amorphous In-Ga-Zn-O (In:Ga:Zn = 3:1:1), In atom (bonded to 5 O and 1 H; to 5 O without the defect; 1.87 Å from the defect) at interstitial H (charge -1; as H on metal; nearest metals Zn at 1.6 Å, In at 1.9 Å, In at 2.3 Å, Zn at 3.0 Å and Zn at 3.5 Å) by LAK on r2SCAN geometries (remark: such values missed their lab check, which had only other elements; a learned potential made the glass; usually not the lowest form at this charge) => ¹¹⁵In NMR quadrupolar coupling parameter C_Q -110 MHz
amorphous InGaO_x (In/Ga = 3/1), In atom (bonded to 6 O at 2.10 to 2.27 Å), defect-free, quenched sample 7 by HSE06 on r2SCAN geometries (remark: such values missed their lab check, which had only other elements; a learned potential made the glass; the sign means little, as η is near 1) => ¹¹⁵In NMR quadrupolar coupling parameter C_Q -178 MHz
amorphous InGaO_x (In/Ga = 2/1), In atom (bonded to 6 O at 2.09 to 2.32 Å), defect-free, quenched sample 5 by HSE06 on r2SCAN geometries (remark: such values missed their lab check, which had only other elements; a learned potential made the glass; the sign means little, as η is near 1) => ¹¹⁵In NMR quadrupolar coupling parameter C_Q -207 MHz
low-density amorphous InGaZnO<sub>4</sub> (5.53 g/cm³), In atom (bonded to 5 O; to 6 O without the defect; 2.61 Å from the defect) at an O vacancy (charge 0; the missing O was bonded to 2 In and 2 Ga; nearest metals Ga at 1.8 Å, In at 1.9 Å, Ga at 2.4 Å, In at 2.6 Å and Ga at 3.4 Å) by r2SCAN meta-GGA (remark: such values missed their lab check, which had only other elements; a learned potential made the glass; the sign means little, as η is near 1) => ¹¹⁵In NMR quadrupolar coupling parameter C_Q 187 MHz, quadrupole asymmetry parameter η 0.99
amorphous In-Ga-Zn-O (In:Ga:Zn = 2:3:1), In atom (bonded to 6 O; 3.93 Å from the defect) at an O vacancy holding one H (charge +1; as H on metal; the missing O was bonded to 2 In, 1 Ga and 1 Zn; nearest metals Ga at 2.1 Å, In at 2.2 Å, Zn at 2.3 Å, In at 2.9 Å and Ga at 3.5 Å) by r2SCAN meta-GGA (remark: such values missed their lab check, which had only other elements; a learned potential made the glass) => ¹¹⁵In NMR quadrupolar coupling parameter C_Q -158 MHz, quadrupole asymmetry parameter η 0.28
amorphous In-Ga-Zn-O (In:Ga:Zn = 3:2:1), In atom (bonded to 6 O; 2.58 Å from the defect) at interstitial H (charge +1; as a hydroxyl; nearest metals In at 2.6 Å, In at 2.6 Å, Ga at 2.6 Å, Ga at 2.7 Å and In at 3.0 Å) by LAK on r2SCAN geometries (remark: such values missed their lab check, which had only other elements; a learned potential made the glass) => ¹¹⁵In NMR quadrupolar coupling parameter C_Q -207 MHz
In<sub>2</sub>O<sub>3</sub> in the amorphous phase, In atom (bonded to 5 O at 2.08 to 2.20 Å), defect-free, quenched sample 6 by r2SCAN meta-GGA (remark: such values missed their lab check, which had only other elements; a learned potential made the glass) => ¹¹⁵In NMR quadrupolar coupling parameter C_Q 260 MHz, quadrupole asymmetry parameter η 0.78
amorphous InZnO_x (In/Zn = 1/1), In atom (bonded to 6 O; 3.03 Å from the defect) at an O vacancy with one H 3.4 Å away (charge -1; as H on metal; the missing O was bonded to 3 In and 1 Zn; the metals nearest to the vacant site are Zn at 1.6 Å, In at 1.9 Å, In at 1.9 Å, In at 2.8 Å and In at 3.4 Å) by r2SCAN meta-GGA (remark: such values missed their lab check, which had only other elements; a learned potential made the glass; it may ionize in a larger cell; metals trap two of the electrons, and in HSE06 such forms are almost never as stable as charge +1) => ¹¹⁵In NMR quadrupolar coupling parameter C_Q 227 MHz, quadrupole asymmetry parameter η 0.21
amorphous InZnO_x (In/Zn = 5/1), In atom (bonded to 4 O at 2.03 to 2.11 Å), defect-free, quenched sample 6 by r2SCAN meta-GGA (remark: such values missed their lab check, which had only other elements; a learned potential made the glass) => ¹¹⁵In NMR quadrupolar coupling parameter C_Q 205 MHz, quadrupole asymmetry parameter η 0.25
amorphous In-Ga-Zn oxide (In:Ga:Zn = 3:1:2), In atom (bonded to 5 O; 3.77 Å from the defect) at interstitial H (charge +1; as a hydroxyl; nearest metals Zn at 2.5 Å, In at 2.5 Å, In at 2.8 Å, In at 2.9 Å and Ga at 2.9 Å) by LAK on r2SCAN geometries (remark: such values missed their lab check, which had only other elements; a learned potential made the glass) => ¹¹⁵In NMR quadrupolar coupling parameter C_Q 129 MHz
amorphous In-Zn oxide (In:Zn = 2:1), In atom (bonded to 5 O; 3.63 Å from the defect) at an O vacancy (charge +2; the missing O was bonded to 4 In and 1 Zn; nearest metals In at 2.3 Å, In at 2.3 Å, Zn at 2.4 Å, In at 2.4 Å and In at 2.5 Å) by LAK on r2SCAN geometries (remark: such values missed their lab check, which had only other elements; a learned potential made the glass) => ¹¹⁵In NMR quadrupolar coupling parameter C_Q 221 MHz
amorphous In-Ga-Zn-O (In:Ga:Zn = 10:1:1), In atom (bonded to 5 O; 3.54 Å from the defect) (the lower in coupling of 2 such) at an O vacancy (charge 0; the missing O was bonded to 3 In and 1 Ga; nearest metals Ga at 1.7 Å, In at 1.9 Å, In at 2.4 Å, In at 2.9 Å and In at 3.5 Å) by HSE06 on r2SCAN geometries (remark: such values missed their lab check, which had only other elements; a learned potential made the glass) => ¹¹⁵In NMR quadrupolar coupling parameter C_Q -369 MHz
amorphous In-Ga-Zn-O (In:Ga:Zn = 2:1:2), In atom (bonded to 5 O; to 4 O without the defect; 3.21 Å from the defect) at an O vacancy (charge +2; the missing O was bonded to 3 In and 1 Zn; nearest metals Zn at 2.0 Å, In at 2.2 Å, In at 2.6 Å, Zn at 2.8 Å and In at 3.2 Å) by r2SCAN meta-GGA (remark: such values missed their lab check, which had only other elements; a learned potential made the glass) => ¹¹⁵In NMR quadrupolar coupling parameter C_Q -202 MHz, quadrupole asymmetry parameter η 0.83
amorphous InGaO_x (In/Ga = 1/2), In atom (with a share of the trapped electrons; neighbours O at 2.12, 2.14, 2.14, 2.15 and 2.40 Å; nearest metal Ga at 2.68 Å; 2.22 Å from the defect) at an O vacancy (charge 0; the missing O was bonded to 1 In and 2 Ga; nearest metals Ga at 1.2 Å, In at 2.2 Å, Ga at 2.6 Å, Ga at 2.8 Å and Ga at 3.5 Å) by HSE06 on r2SCAN geometries (remark: such values missed their lab check, which had only other elements; a learned potential made the glass) => ¹¹⁵In NMR quadrupolar coupling parameter C_Q 203 MHz, quadrupole asymmetry parameter η 0.47
amorphous InZnO_x (In/Zn = 1/3), In atom (bonded to 6 O; 3.81 Å from the defect) at an O vacancy (charge 0; the missing O was bonded to 1 In and 3 Zn; nearest metals Zn at 1.6 Å, Zn at 1.8 Å, Zn at 1.8 Å, In at 2.6 Å and Zn at 3.1 Å) by LAK on r2SCAN geometries (remark: such values missed their lab check, which had only other elements; a learned potential made the glass) => ¹¹⁵In NMR quadrupolar coupling parameter C_Q 195 MHz
amorphous In-Ga-Zn-O (In:Ga:Zn = 5:1:6), In atom (bonded to 5 O at 2.02 to 2.26 Å), defect-free, quenched sample 7 by r2SCAN meta-GGA (remark: such values missed their lab check, which had only other elements; a learned potential made the glass) => ¹¹⁵In NMR quadrupolar coupling parameter C_Q 180 MHz, quadrupole asymmetry parameter η 0.11